DFT results

Task: estimate the RPBE result for interstitial N at the Σ3 (111)[1-10] symmetric tilt grain boundary in CsCl-type RuAl (one solute atom per 0.62 nm²) (remark: not checked against measurements).
Answer: segregation energy for the energetically preferred site, interstitial solute in bulk RuAl as reference (negative = stable segregation) 0.16 eV